When Nb2Ru2GeSi (Pmc2_1, no. 26) is calculated with PBEsol, the ΔE_f is -0.59 eV per atom.
We ran r2SCAN on Y2PdMn3In4 (P-4m2) and found that its ΔE_f is -0.29 eV per atom.